Within r2SCAN+D3(BJ), Ga3BN2Sb2 (space group Pm) is found to have an energy of formation of -0.14 eV/atom.

C6H2Br2N2O (space group P212121) was studied in r2SCAN+D3(BJ), where its energy of formation equals 0.10 eV/atom.

CuNi2VS4 (space group P-42m) was studied in r²SCAN, where its energy of formation equals -0.71 eV/atom.

Within PBEsol, K4CuCl5 (space group R3m, #160) is found to have an energy of formation of -1.50 eV/atom.